First-principles data

Zr₃SnO₈ (Cmm2) by DFT (r2SCAN) => net magnetization 0.00 μ_B/atom
Ti₃Si (P6₃/mmc), (202̄1) slab by DFT (r2SCAN) => WF 4.09 eV
Rb₃Ba₅TiNb₃O₁₅(O₂) (P1) by hybrid DFT (HSE06) => computed minimum vertical gap between the valence and conduction bands 5.37 eV, computed energy gap including spin-orbit interaction 5.37 eV
Cr₃B₄ (Immm), (141) slab by DFT (r2SCAN) => surface energy per unit area 2.77 J/m^2
Li2Ni4GeSi (Pmmn), (001) surface by DFT (r2SCAN) (remark: on (001), C next to Ni, O to Li and Ni) => r2SCAN E_act for surface dissociation of CO₂ (gas-phase initial state) 0.35 eV, CO₂ dissociation barrier relative to the adsorbed molecule at the r2SCAN level 0.97 eV, transition-state (TS) energy for CO₂ splitting at the r2SCAN level 0.35 eV, r²SCAN co-adsorption energy of adjacent CO₂ fragments -1.12 eV
Rb2MgZn2Si2H10 (P-1) by DFT (r2SCAN) => density 2.46 g/cm3, decomposition energy ΔEd (compound minus competing phases) 21 meV/atom, cohesive energy of the solid 2.45 eV/atom
SnF₂ (Pbcn) by DD-RSH-CAM with spin-orbit coupling => computed energy by which the lowest direct gap exceeds the band gap with the DD-RSH-CAM functional 0.00 eV
ZnGeO₃ (C2/c) by hybrid DFT (HSE06) => computed energy gap 3.87 eV